Q: What does r²SCAN give for Ba2TaAs3 [Pnma] (temperature: 300, carriers: electrons, doping: 19)?
A: The mobility of electrons at 300 K by AMSET along the second-best axis is 32 cm²/(V s), the share of polar phonons in the pure crystal's scattering of electrons at 300 K is 97 %, the rate at which polar phonons scatter electrons in the pure crystal at 300 K is 72.7 per ps, the mobility with 10¹⁹ electrons per cm³ at 300 K by AMSET is 56 cm²/(V s), the conductivity with 10¹⁹ electrons per cm³ at 300 K by AMSET is 90 S/cm and the peak power factor with electrons at 300 K by AMSET along the best axis is 42.7 μW/(cm K²).

Task: estimate the r²SCAN result for Na2BaCuGaSi3 [Pmn21, orthorhombic] (temperature: 300, carriers: electrons, doping: 19).
Answer: mobility of electrons at 300 K by AMSET along the second-best axis 54 cm²/(V s), share of polar phonons in the pure crystal's scattering of electrons at 300 K 97 %, rate at which polar phonons scatter electrons in the pure crystal at 300 K 55.5 per ps, mobility with 10¹⁹ electrons per cm³ at 300 K by AMSET 81 cm²/(V s), conductivity with 10¹⁹ electrons per cm³ at 300 K by AMSET 129 S/cm and peak power factor with electrons at 300 K by AMSET along the best axis 103.5 μW/(cm K²)

Q: What does r²SCAN give for the potassium copper vanadium telluride K2CuVTe4 [Fddd, orthorhombic] (temperature: 300, carriers: electrons, doping: 19)?
A: The mobility of electrons at 300 K by AMSET along the second-best axis is 5 cm²/(V s), the share of polar phonons in the pure crystal's scattering of electrons at 300 K is 100 %, the rate at which polar phonons scatter electrons in the pure crystal at 300 K is 130.6 per ps, the mobility with 10¹⁹ electrons per cm³ at 300 K by AMSET is 12 cm²/(V s), the conductivity with 10¹⁹ electrons per cm³ at 300 K by AMSET is 19 S/cm and the peak power factor with electrons at 300 K by AMSET along the best axis is 37.2 μW/(cm K²).